Simulation summary

| formula | case | method | remark | result |
|---|---|---|---|---|
| Ga-doped Σ7 (321)[1̄11] symmetric tilt grain boundary in bcc Mo | area per solute atom of 0.93 nm² | PBEsol | only its sign in r2SCAN was checked against measurements | Rice-Wang change in the work of separation per solute atom (negative if embrittling) (solute at its most stable site on either fracture surface) -0.90 eV |
| Ge impurity at the (112̄2) symmetric tilt boundary with [11̄00] tilt axis in hexagonal close-packed Ru | area per solute atom of 0.95 nm² | r2SCAN | only its sign was checked against measurements; the host has moments that may be an artifact | Rice-Wang change in the work of separation per solute atom (negative if embrittling) (solute at its most stable site on either fracture surface) -1.87 eV; change in the work of separation per area (solute at its most stable site on either fracture surface) -0.32 J/m² |
| Mn on the Mo site at the coincidence interface between tetragonal MoSi₂(110) and Ta-terminated TaN(0001) in the WC structure | 1 solute per 0.71 nm², 4:9 surface unit cell match, twist angle 0.1°, TaN strain 2.8% and 2.5% | RPBE | the same calculation in r2SCAN missed its lab check; an idealized interface, with no sites tried inside the TaN; the conductor would break within itself first | Rice-Wang change in the work of separation per solute atom (negative if embrittling) (solute on the TaN fracture surface) 1.47 eV |
| Mn substituting for Al at the coincidence interface of RuAl(110) with Si-terminated 3C-SiC(111) | one solute atom per 1.64 nm², matched at 13:20 surface cells, rotated by 16.1°, SiC strained by 0.8% and -1.3% | RPBE | the same calculation in r2SCAN missed its lab check; an idealized interface, with no sites tried inside the SiC | Rice-Wang change in the work of separation per solute atom (negative if embrittling) (solute on the RuAl fracture surface) -0.04 eV |
| Co substituting for Al at the Σ5 (210)[001] symmetric tilt grain boundary in RuAl with the CsCl structure | area per solute atom of 1.19 nm² | r2SCAN | not checked against measurements; the host has moments that may be an artifact | Rice-Wang change in the work of separation per solute atom (negative if embrittling) (solute at its most stable site on either fracture surface) -0.04 eV; change in the work of separation per area (solute at its most stable site on either fracture surface) -0.01 J/m²; free-surface segregation energy from a substitutional site in bulk RuAl (negative if bound) (solute at its most stable site on either fracture surface) -0.12 eV |
| C substituting for Si at the coincidence interface of tetragonal WSi2(110) with N-terminated TiN(111) | one solute atom per 0.71 nm², matched at 4:9 surface cells, rotated by 0.2°, TiN strained by 1.2% and 0.4% | RPBE | the same calculation in r2SCAN missed its lab check; an idealized interface, with no sites tried inside the TiN; the fracture surfaces are metastable | Rice-Wang change in the work of separation per solute atom (negative if embrittling) (solute on the WSi2 fracture surface) -0.07 eV |
| interfacial In in Mo(110)/bcc Ta(110) matched in a coincidence cell | interfacial solute density of one atom per 0.63 nm², 9:8 surface cells in coincidence at 19.5°, tantalum layer strained by 1.1% and 1.1% | r2SCAN | this method missed its lab check; an idealized interface, with no sites tried inside the Ta; an atom of the conductor has entered the other material | Rice-Wang change in the work of separation per solute atom (negative if embrittling) (solute on the Ta fracture surface) -1.42 eV; change in the work of separation per area (solute on the Ta fracture surface) -0.36 J/m² |
| P_Al at the coincidence-site-lattice interface between Al-terminated θ-CuAl₂(001) and Ta-terminated WC-type TaN(0001) | 1 solute per 1.08 nm², 3:15 surface unit cell match, twist angle 15°, TaN strain 0.1% and -3.7% | r2SCAN | this method missed its lab check; an idealized interface, with no sites tried inside the TaN; may depend strongly on the coverage; the host has moments that may be an artifact; the conductor would break within itself first; the fracture surfaces are metastable | Rice-Wang change in the work of separation per solute atom (negative if embrittling) (solute on the TaN fracture surface) -2.11 eV; change in the work of separation per area (solute on the TaN fracture surface) -0.31 J/m² |
| Cu in place of Al at the NiAl(110)/Ta(110) (bcc) coincidence interface | interfacial solute density of one atom per 0.70 nm², 2:3 surface cells in coincidence at 0°, tantalum layer strained by 0.1% and 0.1% | r2SCAN | this method missed its lab check; an idealized interface, with no sites tried inside the Ta; the conductor would break within itself first | Rice-Wang change in the work of separation per solute atom (negative if embrittling) (solute on the NiAl fracture surface) 0.22 eV; change in the work of separation per area (solute on the NiAl fracture surface) 0.05 J/m² |
| Sb substituting for Si at the coincidence interface of C54 TiSi₂(001) with bcc Ta(110) | 1.18 nm² of interface per impurity atom, 6:15 surface cell coincidence, in-plane misorientation 10.7°, Ta slab strained by 1.6% and 0.2%, a axis shortest and c axis longest | r2SCAN | this method missed its lab check; an idealized interface, with no sites tried inside the Ta; the conductor would break within itself first | Rice-Wang change in the work of separation per solute atom (negative if embrittling) (solute on the TiSi2 fracture surface) -1.06 eV; change in the work of separation per area (solute on the TiSi2 fracture surface) -0.14 J/m² |
| Sn_Ir at the Σ3 (111)[11̄0] STGB in CsCl-type IrAl | area per solute atom of 0.62 nm² | RPBE | not checked against measurements; the fracture surfaces are metastable | Rice-Wang change in the work of separation per solute atom (negative if embrittling) (solute at its most stable site on either fracture surface) -2.81 eV |
| Ta at the Σ13 (510)[001] symmetric tilt grain boundary in fcc Cu | one solute atom per 0.98 nm² | PBEsol | only its sign in r2SCAN was checked against measurements | Rice-Wang change in the work of separation per solute atom (negative if embrittling) (solute at its most stable site on either fracture surface) 0.76 eV |
| sulfur at the coincidence-lattice interface of molybdenum (110) with the nitrogen-terminated (0001) face of WC-type TaN | 1 solute per 1.05 nm², 15:14 surface unit cell match, twist angle 0.4°, TaN strain 1.4% and -0.7% | RPBE | the same calculation in r2SCAN missed its lab check; an idealized interface, with no sites tried inside the TaN; the fracture surfaces are metastable | Rice-Wang change in the work of separation per solute atom (negative if embrittling) (solute on the TaN fracture surface) -1.93 eV |
| Co on Si sites at the (211) twin boundary in C11b WSi₂ | area per solute atom of 0.85 nm² | RPBE | not checked against measurements | Rice-Wang change in the work of separation per solute atom (negative if embrittling) (solute at its most stable site on either fracture surface) 1.34 eV |
| Mn dopant at the coincident-lattice interphase boundary between Ir(111) and body-centred cubic Ta(110) | interfacial solute density of one atom per 0.77 nm², 6:5 surface cells in coincidence at 19.5°, tantalum layer strained by 0.8% and -1.3% | r2SCAN | this method missed its lab check; an idealized interface, with no sites tried inside the Ta; the conductor would break within itself first | Rice-Wang change in the work of separation per solute atom (negative if embrittling) (solute on the Ta fracture surface) 1.05 eV; change in the work of separation per area (solute on the Ta fracture surface) 0.22 J/m² |
| ruthenium substituting for aluminum at the coincidence interface between Al-terminated θ-CuAl₂(001) and O-terminated α-quartz SiO₂(0001) | 1 solute per 1.08 nm², 3:5 surface unit cell match, twist angle 15°, SiO₂ strain 3.5% and -0.4% | RPBE | the same calculation in r2SCAN missed its lab check; an idealized interface, with no sites tried inside the SiO2; the partner has distorted; a lower, rearranged form isn't counted; may depend strongly on the coverage; the conductor would break within itself first; the fracture surfaces are metastable; the bare oxygen-rich face may have a lower form | Rice-Wang change in the work of separation per solute atom (negative if embrittling) (solute on the CuAl2 fracture surface) 0.38 eV |
| Bi solute atom at a CSL interface of Mo(110) and Ru(0001) | interfacial solute density of one atom per 1.05 nm², 15:16 surface cells in coincidence at 24.7°, ruthenium layer strained by 3% and 0.9% | PBEsol | the same calculation in r2SCAN missed its lab check; an idealized interface, with no sites tried inside the Ru | Rice-Wang change in the work of separation per solute atom (negative if embrittling) (solute on the Ru fracture surface) -3.15 eV |
| Ni_Rh at the Σ3 (112)[11̄0] STGB in CsCl-type RhAl | area per solute atom of 0.87 nm² | r2SCAN | not checked against measurements | Rice-Wang change in the work of separation per solute atom (negative if embrittling) (solute at its most stable site on either fracture surface) -0.20 eV; change in the work of separation per area (solute at its most stable site on either fracture surface) -0.04 J/m²; free-surface segregation energy from a substitutional site in bulk RhAl (negative if bound) (solute at its most stable site on either fracture surface) -0.60 eV |
| zinc at the coincidence-lattice interface between Cu(111) and the C-terminated (1̄1̄1̄) face of cubic 3C-SiC | 1 solute per 0.72 nm², 13:9 surface unit cell match, twist angle 13.9°, SiC strain -1.4% and -1.4% | PBEsol | the same calculation in r2SCAN missed its lab check; an idealized interface, with no sites tried inside the SiC | Rice-Wang change in the work of separation per solute atom (negative if embrittling) (solute on the Cu fracture surface) -0.18 eV |
| Ta substituting for Ti at the coherent interface of C54 TiSi2(001) with O-terminated α-quartz SiO2(0001) | one solute atom per 0.59 nm², matched at 1:1 surface cells, rotated by 0.1°, SiO2 strained by -2.9% and -3.4%, with a the shortest axis and c the longest | PBEsol | the same calculation in r2SCAN missed its lab check; an idealized interface, with no sites tried inside the SiO2; the conductor would break within itself first; the fracture surfaces are metastable; the bare oxygen-rich face may have a lower form | Rice-Wang change in the work of separation per solute atom (negative if embrittling) (solute on the TiSi2 fracture surface) -0.03 eV |
| Mn at the coincidence interface of Ir(111) with N-terminated wurtzite AlN(000-1) | one solute atom per 0.77 nm², matched at 4:3 surface cells, rotated by 30°, AlN strained by 1% and 1% | RPBE | the same calculation in r2SCAN missed its lab check; an idealized interface, with no sites tried inside the AlN; the fracture surfaces are metastable | Rice-Wang change in the work of separation per solute atom (negative if embrittling) (solute on the Ir fracture surface) -0.02 eV |
| Ti-for-Co substitution at the coincidence-site-lattice interface of CoSi₂(111) (Si-terminated) and TaN(0001) (WC-type, N-terminated) | 1 solute per 0.86 nm², 7:12 surface unit cell match, twist angle 10.9°, TaN strain -2.2% and -2.2% | r2SCAN | this method missed its lab check; an idealized interface, with no sites tried inside the TaN; a lower structure may exist; the clean interface may be only metastable; the conductor would break within itself first; the fracture surfaces are metastable | Rice-Wang change in the work of separation per solute atom (negative if embrittling) (solute on the CoSi2 fracture surface) 2.52 eV; change in the work of separation per area (solute on the CoSi2 fracture surface) 0.47 J/m² |
| P_Ti substitutional defect at the (101) twin boundary in C54-type TiSi₂ | 1 solute atom per 0.80 nm², axes chosen with a < b < c | r2SCAN | not checked against measurements; the host has moments that may be an artifact | Rice-Wang change in the work of separation per solute atom (negative if embrittling) (solute at its most stable site on either fracture surface) -3.18 eV; change in the work of separation per area (solute at its most stable site on either fracture surface) -0.63 J/m²; free-surface segregation energy from a substitutional site in bulk TiSi2 (negative if bound) (solute at its most stable site on either fracture surface) -3.74 eV |
| W at the coherent Ir(111)/Ru(0001) interface | interfacial solute density of one atom per 0.77 nm², 1:1 surface cells in coincidence at 0°, ruthenium layer strained by 0.5% and 0.5% | r2SCAN | this method missed its lab check; an idealized interface, with no sites tried inside the Ru; the conductor would break within itself first | Rice-Wang change in the work of separation per solute atom (negative if embrittling) (solute on the Ru fracture surface) 2.70 eV; change in the work of separation per area (solute on the Ru fracture surface) 0.56 J/m² |
| Ru at the coincidence interface of Rh(111) with N-terminated WC-type TaN(0001) | one solute atom per 1.00 nm², matched at 16:13 surface cells, rotated by 13.9°, TaN strained by 1.5% and 1.5% | r2SCAN | this method missed its lab check; an idealized interface, with no sites tried inside the TaN; the host has moments that may be an artifact; the fracture surfaces are metastable | Rice-Wang change in the work of separation per solute atom (negative if embrittling) (solute on the TaN fracture surface) 1.01 eV; change in the work of separation per area (solute on the TaN fracture surface) 0.16 J/m² |
| interfacial Fe in the Cu(111)/Ti-TiN(111) coincidence interface (Ti-terminated TiN) | 1 solute per 0.66 nm², 4:3 surface unit cell match, twist angle 30°, TiN strain -2.4% and -2.4% | r2SCAN | this method missed its lab check; an idealized interface, with no sites tried inside the TiN; the conductor would break within itself first | Rice-Wang change in the work of separation per solute atom (negative if embrittling) (solute on the TiN fracture surface) 0.56 eV; change in the work of separation per area (solute on the TiN fracture surface) 0.14 J/m² |
| C at the coincidence-site interface joining Ru(0001) to TiN(001) | 1 solute per 1.01 nm², 16:11 surface unit cell match, twist angle 4.3°, TiN strain 3.1% and -0.2% | RPBE | the same calculation in r2SCAN missed its lab check; an idealized interface, with no sites tried inside the TiN | Rice-Wang change in the work of separation per solute atom (negative if embrittling) (solute on the Ru fracture surface) -0.59 eV |
| Cr at the coincidence interface of Mo(110) with Ti-terminated TiN(111) | one solute atom per 0.98 nm², matched at 14:13 surface cells, rotated by 0.8°, TiN strained by 0.2% and -2.7% | PBEsol | the same calculation in r2SCAN missed its lab check; an idealized interface, with no sites tried inside the TiN | Rice-Wang change in the work of separation per solute atom (negative if embrittling) (solute on the TiN fracture surface) 1.04 eV |
| Mn substituting for Si at the coincidence interface of B20 CoSi(001) with Ti-terminated TiN(111) | one solute atom per 1.15 nm², matched at 6:15 surface cells, rotated by 0°, TiN strained by 1.5% and -2.4% | PBEsol | the same calculation in r2SCAN missed its lab check; an idealized interface, with no sites tried inside the TiN; the interface was relaxed in a higher electronic state; the conductor would break within itself first | Rice-Wang change in the work of separation per solute atom (negative if embrittling) (solute on the CoSi fracture surface) 0.28 eV |
| germanium impurity at the CSL Σ3 (112)[11̄0] symmetric tilt boundary in face-centred cubic iridium | area per solute atom of 0.72 nm² | PBEsol | only its sign in r2SCAN was checked against measurements | Rice-Wang change in the work of separation per solute atom (negative if embrittling) (solute left where the cleavage finds it) -1.70 eV |
| interstitial H at the coincidence interface of tetragonal MoSi2(110) with O-terminated α-quartz SiO2(0001) | 1 solute per 1.59 nm², 9:7 surface unit cell match, twist angle 19°, SiO₂ strain 4.4% and 4% | PBEsol | the same calculation in r2SCAN missed its lab check; an idealized interface, with no sites tried inside the SiO2; the partner has distorted; the conductor would break within itself first; the fracture surfaces are metastable; the bare oxygen-rich face may have a lower form | Rice-Wang change in the work of separation per solute atom (negative if embrittling) (solute on the MoSi2 fracture surface) -0.06 eV |
| Mg solute atom at a CSL interface of Mo(110) and Ti(0001) | interfacial solute density of one atom per 1.05 nm², 15:14 surface cells in coincidence at 0.4°, titanium layer strained by 1.4% and -0.6% | PBEsol | the same calculation in r2SCAN missed its lab check; an idealized interface, with no sites tried inside the Ti; the partner has distorted; a lower, rearranged form isn't counted | Rice-Wang change in the work of separation per solute atom (negative if embrittling) (solute on the Mo fracture surface) -1.35 eV |